Calculations on ordered Ta<sub>0.75</sub>Nb<sub>0.25</sub>NO in P1, triclinic with SevenNet-l3i5+D3(BJ) (machine-learned potential) yield a volume of 13.7 Å³/atom.